Computed values

Crystal, Symmetry, Case, Functional, Result
HfAu₂Al (101̄0) surface, "P6₃/mmc, hexagonal", slab thickness = 11.4 Å, r²SCAN, avg. NN distance r_NN 2.668 Å; slab thickness d between the centres of the outermost atoms 9.938 Å; shortest interatomic distance 2.544 Å
YAu (100) surface, "Cmcm, orthorhombic", slab thickness = 11.1 Å, r²SCAN, avg. NN distance r_NN 2.964 Å; slab thickness d between the centres of the outermost atoms 9.274 Å; shortest interatomic distance 2.896 Å
Ni₃AuSb₈ (0001) surface, "R3̄, rhombohedral", slab thickness = 7.3 Å, r²SCAN, avg. NN distance r_NN 2.543 Å; slab thickness d between the centres of the outermost atoms 6.372 Å; shortest interatomic distance 2.491 Å
TiS2I2, P-1, "sheet, 1 layer", HSE06+D3, avg. NN distance r_NN 2.422 Å; separation of the outermost nuclei along the surface normal 3.810 Å; lattice constant a 7.085 Å; cell parameter along the b axis 11.82 Å
SrMnNiAs2, I-4m2, "(100) surface, 4.0 Å film", PBEsol, avg. NN distance r_NN 2.455 Å; slab thickness d between the centres of the outermost atoms 4.943 Å; shortest interatomic distance 2.266 Å
Ca₂CdAsSb (100) surface, "Cmc2₁, orthorhombic", slab thickness = 6.6 Å, HSE06, avg. NN distance r_NN 2.803 Å; slab thickness d between the centres of the outermost atoms 5.054 Å; shortest interatomic distance 2.620 Å
RuCu₅ (100) surface, "C2/m, monoclinic", slab thickness = 15.4 Å, r²SCAN, avg. NN distance r_NN 2.488 Å; slab thickness d between the centres of the outermost atoms 13.95 Å; shortest interatomic distance 2.456 Å
Na₂PdCl₆, "R3̄, rhombohedral", "ultrathin sheet, N = 4 layers", HSE06+D3, avg. NN distance r_NN 2.418 Å